DFT results

gaseous Fe(CO)3(py)⁺, quartet, cation of: tricarbonyl(pyridine)iron
functional: ωB97X-D3(BJ)
remark: a ground state's spin is unsure
r(Fe-C) (center to ligand): 2.003 angstrom
Fe–N interatomic distance: 2.056 angstrom
narrowest C–Fe–C angle: 108 degrees
max. bond angle C-Fe-C: 109 degrees
smallest carbon–iron–nitrogen angle: 110 degrees
maximum C–Fe–N valence angle: 111 degrees